{"compound": "Sb₂TiAlO₆", "space_group": "Pmm2", "method": "PET-OMat-S (machine-learned potential)", "cell volume per atom [Å^3/atom]": 12.7}
{"compound": "W3MoO12", "space_group": "R-3", "system": "+1% biaxial strain in the (11-20) plane", "method": "PBE", "total energy per atom referenced to zero strain [meV/atom]": 3.286, "⟨σ∥⟩ (tension positive) [GPa]": 4.018}
{"compound": "ScAsSe₂Te", "system": "2D sheet", "method": "HSE06", "remark": "doubtful", "valence band maximum below the vacuum level [eV]": 6.80}
{"compound": "ZrPtS₄", "space_group": "C2/m", "system": "+1.6% strain applied along the [001] axis", "method": "optB88-vdW", "hole effective mass (harmonic mean over directions) [m₀]": 0.783}